crystal & system & method & remark & result \\
\hline
the aqueous oxidation of the Si-Si bond of Si(SiH3)F2-SiH3 (a cluster model of silicon) by H2O2 with HF & 3 further explicit waters, etchant at 1 mol/L, its parts already together, multistep oxidation & ωB97M-V/SMD//B3LYP-D4 & this method missed its lab check & electronic energy ΔE of the prereaction complex referenced to the free reactants -24.6 kJ mol⁻¹; electronic energy ΔE of transition state 1 (hydrogen transfer and Si–O bond formation) referenced to the free reactants -11.6 kJ mol⁻¹; electronic energy of the intermediate adduct with respect to the isolated reactants -17.3 kJ mol⁻¹; electronic energy of the second transition state relative to the separated reactants (Si-O forms, Si-Si breaks, O-O breaks and H transfer) 13.7 kJ/mol; E$_{el}$(product complex) − E$_{el}$(separated reactants) -608.4 kJ mol⁻¹ \\
aqueous cleavage of the Si-H bond of Si(OSiH3)3-H (a cluster model of silicon's native oxide) by water (helped by ethylenediamine) & 1 M etchant, 3 more waters treated explicitly, associative channel & ωB97M-V/SMD//B3LYP-D4 & this method missed its lab check & electronic energy ΔE of the prereaction complex referenced to the free reactants -32.7 kJ mol⁻¹; electronic energy ΔE of transition state 1 (hydrogen transfer and Si–O bond formation) referenced to the free reactants -1.6 kJ mol⁻¹; electronic energy of the intermediate adduct with respect to the isolated reactants -53.0 kJ mol⁻¹; electronic energy of the second transition state relative to the separated reactants (Si-H breaks and 2 H transfers) 4.1 kJ/mol; E$_{el}$(product complex) − E$_{el}$(separated reactants) -119.2 kJ mol⁻¹ \\
the aqueous oxidation of the Si-Ge bond of Si(OSiH3)(GeH3)2-GeH3 (a cluster model of SiGe under its native oxide) by HO2⁻ & 3 further explicit waters, etchant at 1 mol/L, multistep oxidation & ωB97M-V/SMD//B3LYP-D4 & this method missed its lab check & electronic energy ΔE of the prereaction complex referenced to the free reactants -33.0 kJ mol⁻¹; electronic energy of the intermediate adduct with respect to the isolated reactants -68.6 kJ mol⁻¹; electronic energy of the second transition state relative to the separated reactants (Ge-O forms, Si-Ge breaks, O-O breaks and H transfer) -44.0 kJ/mol; E$_{el}$(product complex) − E$_{el}$(separated reactants) -511.7 kJ mol⁻¹ \\
the aqueous cleavage of the Ti-N bond of Ti(NH2)3-NHTi(NH2)3 (a cluster model of a nitrogen-rich nitride of Ti) by HO2⁻ (keeping its O-O bond) & 3 further explicit waters, etchant at 1 mol/L, direct path with no adduct & ωB97M-V/SMD//B3LYP-D4 & this method missed its lab check; includes the metal's uptake of water; the metal may hold too few waters; forms with a further bridge, which can be much lower, were left out & electronic energy ΔE of the prereaction complex referenced to the free reactants -391.9 kJ mol⁻¹; electronic energy of the transition state relative to the separated reactants (Ti-O forms and Ti-N breaks) -354.4 kJ/mol; E$_{el}$(product complex) − E$_{el}$(separated reactants) -428.0 kJ mol⁻¹ \\
the aqueous cleavage of the Si-O bond of Si(OSiH3)2(OH)-OSiH3 (a cluster model of SiO2) by HF2⁻ & 3 further explicit waters, etchant at 1 mol/L, associative path & ωB97M-V/SMD//B3LYP-D4 & this method missed its lab check & electronic energy ΔE of the prereaction complex referenced to the free reactants -47.5 kJ mol⁻¹; electronic energy of TS1 (Si–F bond formation and 2 H transfers) relative to the separated reactants -29.0 kJ mol⁻¹; first-intermediate (adduct) electronic energy relative to the free reactants -48.0 kJ mol⁻¹; electronic energy of the hydrogen-transfer transition state (TS2) referenced to the infinitely separated reactants -39.5 kJ mol⁻¹; electronic energy of the second intermediate (adduct) relative to the isolated reactants -41.3 kJ mol⁻¹; electronic energy change from the separated reactants to transition state 3 (Si-O bond dissociation) -34.8 kJ mol⁻¹ \\
Si-N bond breaking by acid hydrolysis (H$_{3}$O⁺ in water, Si3N4 cluster model Si(NH$_{2}$)$_{2}$F-N(SiH$_{3}$)$_{2}$) & 1 M etchant, 3 more waters treated explicitly, associative channel & ωB97M-V/SMD//B3LYP-D4 & this method missed its lab check & electronic energy ΔE of the prereaction complex referenced to the free reactants -64.5 kJ mol⁻¹; ΔE‡_el (separated reactants → TS1, Si-O bond formation) -56.3 kJ mol⁻¹; first-intermediate (adduct) electronic energy relative to the free reactants -85.2 kJ mol⁻¹; electronic energy of the hydrogen-transfer transition state (TS2) referenced to the infinitely separated reactants -74.4 kJ mol⁻¹; electronic energy of the second intermediate (adduct) relative to the isolated reactants -85.1 kJ mol⁻¹; electronic energy of the third transition state (2 hydrogen transfers) with respect to the isolated reactants -84.0 kJ mol⁻¹ \\
the aqueous cleavage of the Si-O bond of SiF3-OSiH3 (a cluster model of SiO2) by HF with H3PO4 & 3 further explicit waters, etchant at 1 mol/L, its parts already together, associative path & ωB97M-V/SMD//B3LYP-D4 & this method missed its lab check & electronic energy ΔE of the prereaction complex referenced to the free reactants -23.8 kJ mol⁻¹; electronic energy ΔE of transition state 1 (hydrogen transfer and Si–F bond formation) referenced to the free reactants -11.2 kJ mol⁻¹; first-intermediate (adduct) electronic energy relative to the free reactants -62.8 kJ mol⁻¹; E$_{elec}$ of the Si–O bond-forming transition state TS2 relative to the sum of the isolated reactant energies -43.2 kJ mol⁻¹; electronic energy of the second intermediate (adduct) relative to the isolated reactants -62.4 kJ mol⁻¹; electronic energy of the third transition state (2 hydrogen transfers) with respect to the isolated reactants -58.7 kJ mol⁻¹ \\
water-only wet etch step on an oxidized Zr nitride surface (cluster ZrF$_{3}$-NHZr(OH)$_{3}$, Zr-N bond hydrolyzed) & hydrolysis in pure water, 3 additional explicit water molecules & ωB97M-V/SMD//B3LYP-D4 & this method missed its lab check; includes the metal's uptake of water; the metal may hold too few waters; forms with a further bridge, which can be much lower, were left out & electronic energy ΔE of the prereaction complex referenced to the free reactants -244.6 kJ mol⁻¹; TS electronic energy relative to free reactants (Zr-N bond breaking) -163.4 kJ mol⁻¹; E$_{el}$(product complex) − E$_{el}$(separated reactants) -278.9 kJ mol⁻¹ \\
Si–Si bond cleavage in the silicon cluster model Si(SiH$_{3}$)$_{2}$(OH)-SiH$_{3}$ by HF and H$_{3}$O⁺ in aqueous solution & associative route in 1 M pre-associated etchant with 3 extra explicit solvent waters & ωB97M-V/SMD//B3LYP-D4 & this method missed its lab check & electronic energy ΔE of the prereaction complex referenced to the free reactants -34.6 kJ mol⁻¹; electronic energy of TS1 (Si–F bond formation and 3 H transfers) relative to the separated reactants 15.8 kJ mol⁻¹; electronic energy of the intermediate adduct with respect to the isolated reactants 9.6 kJ mol⁻¹; electronic energy of the second transition state relative to the separated reactants (Si-Si breaks and 2 H transfers) 51.1 kJ/mol \\
aqueous cleavage of the Si-O bond of Si(OCH3)2(CH2OC(O)(C(CH3)(=CH2)))-OCH3 by OH⁻ & 1 M etchant, 3 more waters treated explicitly, associative channel & ωB97M-V/SMD//B3LYP-D4 & this method missed its lab check & electronic energy ΔE of the prereaction complex referenced to the free reactants -38.0 kJ mol⁻¹; ΔE‡_el (separated reactants → TS1, Si-O bond formation) -14.9 kJ mol⁻¹; electronic energy of the intermediate adduct with respect to the isolated reactants -77.8 kJ mol⁻¹; ΔE‡_elec (separated reactants → TS2, Si–O bond rupture, 2 × H transfer) -33.6 kJ mol⁻¹; E$_{el}$(product complex) − E$_{el}$(separated reactants) -99.4 kJ mol⁻¹ \\
Si–O bond cleavage by HF in the low-k organosilicate cluster model Si(CH$_{3}$)$_{3}$-OSiH$_{3}$ in aqueous solution & 1 M etchant, 3 more waters treated explicitly, associative channel & ωB97M-V/SMD//B3LYP-D4 & this method missed its lab check & electronic energy ΔE of the prereaction complex referenced to the free reactants -22.8 kJ mol⁻¹; electronic energy of TS1 (Si–F bond formation and 2 H transfers) relative to the separated reactants 46.0 kJ mol⁻¹; electronic energy of the intermediate adduct with respect to the isolated reactants 43.3 kJ mol⁻¹; ΔE‡_elec (separated reactants → TS2, Si–O bond rupture, 2 × H transfer) 45.6 kJ mol⁻¹; E$_{el}$(product complex) − E$_{el}$(separated reactants) -36.9 kJ mol⁻¹ \\
aqueous cleavage of the Si-H bond of Si(SiH3)3-H (a cluster model of silicon) by HF with acetic acid & microsolvated by 3 additional H2O, c(preassociated etchant) = 1 mol/L, direct path without an adduct & ωB97M-V/SMD//B3LYP-D4 & this method missed its lab check & electronic energy ΔE of the prereaction complex referenced to the free reactants -29.8 kJ mol⁻¹; electronic energy of the transition state relative to the separated reactants (Si-F forms, Si-H breaks and 5 H transfers) 42.6 kJ/mol; E$_{el}$(product complex) − E$_{el}$(separated reactants) -60.6 kJ mol⁻¹ \\
aqueous cleavage of the Si-C bond of Si(OH)3-CH2Cl (a cluster model of a low-k film, as made or after a plasma) by water & model with 3 extra explicit waters, reacting associatively in pure water & ωB97M-V/SMD//B3LYP-D4 & this method missed its lab check & electronic energy ΔE of the prereaction complex referenced to the free reactants -40.6 kJ mol⁻¹; ΔE‡_el (separated reactants → TS1, Si-O bond formation) 5.6 kJ mol⁻¹; electronic energy of the intermediate adduct with respect to the isolated reactants -2.8 kJ mol⁻¹; ΔE‡_elec (separated reactants → TS2, Si–C bond rupture, 2 × H transfer) 117.0 kJ mol⁻¹; E$_{el}$(product complex) − E$_{el}$(separated reactants) -132.2 kJ mol⁻¹ \\
the aqueous cleavage of the Si-H bond of Si(OSiH3)3-H (a cluster model of silicon's native oxide) by water & 3 further explicit waters, in pure water, associative path & ωB97M-V/SMD//B3LYP-D4 & this method missed its lab check & electronic energy ΔE of the prereaction complex referenced to the free reactants -27.5 kJ mol⁻¹; electronic energy of TS1 (Si–O bond formation and 2 H transfers) relative to the separated reactants 31.9 kJ mol⁻¹; electronic energy of the intermediate adduct with respect to the isolated reactants 20.3 kJ mol⁻¹; E$_{el}$(TS2, Si–H breaking and H transfer) − E$_{el}$(separated reactants) 58.0 kJ mol⁻¹; E$_{el}$(product complex) − E$_{el}$(separated reactants) -92.7 kJ mol⁻¹ \\
aqueous cleavage of the Si-N bond of SiH-NH at a corner of the cage Si4(NH)6, whose other corners bear H (a cluster model of silicon nitride) by acid hydrolysis with H3O⁺ & 1 M etchant, 3 more waters treated explicitly, associative channel & ωB97M-V/SMD//B3LYP-D4 & this method missed its lab check & electronic energy ΔE of the prereaction complex referenced to the free reactants -73.9 kJ mol⁻¹; first-intermediate (adduct) electronic energy relative to the free reactants -91.0 kJ mol⁻¹; electronic energy of TS2 (Si-N bond cleavage and H transfer) relative to the separated reactants -86.5 kJ mol⁻¹; E$_{el}$(product complex) − E$_{el}$(separated reactants) -184.5 kJ mol⁻¹ \\
oxidation of the Si-Si linkage in Si(OH)$_{3}$-SiH$_{3}$ (a molecular model of silicon) in aqueous media with H$_{2}$O$_{2}$ as the oxidant & 3 additional explicit water molecules, 1 M etchant, stepwise oxidation & ωB97M-V/SMD//B3LYP-D4 & this method missed its lab check & electronic energy ΔE of the prereaction complex referenced to the free reactants -43.1 kJ mol⁻¹; electronic energy ΔE of transition state 1 (hydrogen transfer and Si–O bond formation) referenced to the free reactants 9.9 kJ mol⁻¹; first-intermediate (adduct) electronic energy relative to the free reactants 7.2 kJ mol⁻¹; electronic energy of the hydrogen-transfer transition state (TS2) referenced to the infinitely separated reactants 6.9 kJ mol⁻¹; electronic energy of the second intermediate (adduct) relative to the isolated reactants -6.3 kJ mol⁻¹; electronic energy of the third transition state relative to the separated reactants (Si-O forms, Si-Si breaks, O-O breaks and 2 H transfers) 43.8 kJ/mol \\
splitting of the germanium model compound Ge(GeH$_{3}$)(OH)$_{2}$-GeH$_{3}$ at the Ge-Ge bond by the H$_{2}$F$_{3}$⁻ anion in water & 1 M etchant, 3 more waters treated explicitly, associative channel & ωB97M-V/SMD//B3LYP-D4 & this method missed its lab check & electronic energy ΔE of the prereaction complex referenced to the free reactants -35.7 kJ mol⁻¹; ΔE‡_el (separated reactants → TS1, Ge-F bond formation) -16.7 kJ mol⁻¹; first-intermediate (adduct) electronic energy relative to the free reactants -22.5 kJ mol⁻¹; electronic energy change from the separated reactants to the second transition state, in which the Ge–Ge bond is cleaved 53.6 kJ mol⁻¹; electronic energy of the second intermediate (bond cleaved, new group on the central atom) relative to the separated reactants 49.2 kJ mol⁻¹; electronic energy of the third transition state (2 hydrogen transfers) with respect to the isolated reactants 70.9 kJ mol⁻¹ \\
the aqueous cleavage of the Si-N bond of Si(NH2)2F-NHSiH3 (a cluster model of silicon nitride) by OH⁻ & 3 further explicit waters, etchant at 1 mol/L, associative path & ωB97M-V/SMD//B3LYP-D4 & this method missed its lab check & electronic energy ΔE of the prereaction complex referenced to the free reactants -34.5 kJ mol⁻¹; ΔE‡_el (separated reactants → TS1, Si-O bond formation) -15.2 kJ mol⁻¹; first-intermediate (adduct) electronic energy relative to the free reactants -94.3 kJ mol⁻¹; electronic energy of the hydrogen-transfer transition state (TS2) referenced to the infinitely separated reactants -48.6 kJ mol⁻¹; electronic energy of the second intermediate (adduct) relative to the isolated reactants -55.3 kJ mol⁻¹; E$_{el}$(TS3, Si–N breaking and H transfer) − E$_{el}$(separated reactants) -52.7 kJ mol⁻¹ \\
HCl-mediated Al–N bond scission in the AlN model cluster Al(OH)$_{2}$(H$_{2}$O)-NHAl(OH)$_{2}$(H$_{2}$O) in water & extra explicit H2O: 3, etchant: 1 mol/L, preassociated, pathway: metal binds incoming ligand first & ωB97M-V/SMD//B3LYP-D4 & this method missed its lab check; includes the metal's uptake of water; the metal may hold too few waters; forms with a further bridge, which can be much lower, were left out & electronic energy ΔE of the prereaction complex referenced to the free reactants -117.0 kJ mol⁻¹; ΔE‡_el (separated reactants → TS1, Al-Cl bond formation) -80.5 kJ mol⁻¹; electronic energy of the pre-cleavage intermediate bearing a new non-water ligand on the metal, referenced to the free reactants -99.2 kJ mol⁻¹; ΔE(TS2, Al–N cleavage) relative to separated reactants -47.6 kJ mol⁻¹; E$_{el}$(product complex) − E$_{el}$(separated reactants) -132.2 kJ mol⁻¹ \\
the aqueous cleavage of the Si-Si bond of SiH(OH)-SiH2 in the ring SiH(OH)(SiH2)4 (a cluster model of amorphous silicon) by F⁻ & 3 further explicit waters, etchant at 1 mol/L, associative path & ωB97M-V/SMD//B3LYP-D4 & this method missed its lab check & electronic energy ΔE of the prereaction complex referenced to the free reactants -54.8 kJ mol⁻¹; ΔE‡_el (separated reactants → TS1, Si-F bond formation) -43.8 kJ mol⁻¹; first-intermediate (adduct) electronic energy relative to the free reactants -47.7 kJ mol⁻¹; electronic energy change from the separated reactants to the second transition state, in which the Si–Si bond is cleaved -34.9 kJ mol⁻¹; electronic energy of the second intermediate (bond cleaved, new group on the central atom) relative to the separated reactants -43.1 kJ mol⁻¹; E$_{elec}$(TS3, H transfer) − ΣE_elec(isolated reactants) -22.5 kJ mol⁻¹ \\
wet-chemical oxidation of silicon by an aqueous HF/H$_{2}$O$_{2}$ mixture as modeled at the Si-Si bond of the SiH$_{2}$(SiH$_{3}$)-SiH$_{3}$ cluster & 3 extra explicit H2O, preassociated etchant at 1 mol/L, concerted oxidation & ωB97M-V/SMD//B3LYP-D4 & this method missed its lab check & electronic energy ΔE of the prereaction complex referenced to the free reactants -14.8 kJ mol⁻¹; electronic energy of the transition state relative to the separated reactants (2 Si-O bonds form, Si-Si breaks, O-O breaks and 2 H transfers) 86.2 kJ/mol; E$_{el}$(product complex) − E$_{el}$(separated reactants) -520.0 kJ mol⁻¹ \\
Si-N bond breaking by acid hydrolysis (H$_{3}$O⁺ in water, Si3N4 cluster model SiF$_{3}$-NHSiH$_{3}$) & 1 M etchant, 3 more waters treated explicitly, associative channel & ωB97M-V/SMD//B3LYP-D4 & this method missed its lab check; probably too high, as the hydronium must stay beside the bond & electronic energy ΔE of the prereaction complex referenced to the free reactants -21.4 kJ mol⁻¹; ΔE‡_el (separated reactants → TS1, Si-O bond formation) -19.5 kJ mol⁻¹; first-intermediate (adduct) electronic energy relative to the free reactants -28.6 kJ mol⁻¹; electronic energy of TS2 (2 H transfers) relative to the separated reactants -12.0 kJ mol⁻¹; E$_{el}$(product complex) − E$_{el}$(separated reactants) -98.1 kJ mol⁻¹ \\
Si–O bond cleavage in Si(NH$_{2}$)$_{3}$-OSiH$_{3}$ (silicon oxynitride cluster model) via acid hydrolysis with H$_{3}$O⁺ in water & 1 M etchant, 3 more waters treated explicitly, associative channel & ωB97M-V/SMD//B3LYP-D4 & this method missed its lab check & electronic energy ΔE of the prereaction complex referenced to the free reactants -82.1 kJ mol⁻¹; ΔE‡_el (separated reactants → TS1, Si-O bond formation) -73.7 kJ mol⁻¹; first-intermediate (adduct) electronic energy relative to the free reactants -101.1 kJ mol⁻¹; electronic energy of TS2 (3 H transfers) relative to the separated reactants -83.5 kJ mol⁻¹; electronic energy of the second intermediate (adduct) relative to the isolated reactants -166.9 kJ mol⁻¹; electronic energy of the third transition state relative to the separated reactants (Si-O forms and 2 H transfers) -93.4 kJ/mol \\
AcOOH-mediated oxidation of the silicon model compound SiH$_{2}$(OH)–SiH$_{2}$SiH$_{3}$ at its Si–Si bond in water & 3 additional explicit water molecules, 1 M etchant, stepwise oxidation & ωB97M-V/SMD//B3LYP-D4 & this method missed its lab check & electronic energy ΔE of the prereaction complex referenced to the free reactants -40.4 kJ mol⁻¹; electronic energy of TS1 (Si–O bond formation and 3 H transfers) relative to the separated reactants 13.9 kJ mol⁻¹; electronic energy of the intermediate adduct with respect to the isolated reactants 3.1 kJ mol⁻¹; electronic energy of the second transition state relative to the separated reactants (Si-O forms, Si-Si breaks and O-O breaks) 19.6 kJ/mol; E$_{el}$(product complex) − E$_{el}$(separated reactants) -577.9 kJ mol⁻¹ \\